1. cobalt platinum nickel silicide CoPtNi2Si5 (space group P3m1), (11-20)-oriented surface, 7.5 Å film: r²SCAN theoretical energy band gap 0.0 eV
2. Y2CoZn (space group P4/mmm), (110) surface, 7.2 Å film: HSEsol theoretical energy band gap 0.0 eV